Mn₃CuAs₂ (P4mm, no. 99) by PBEsol => energy of formation -0.1 eV/atom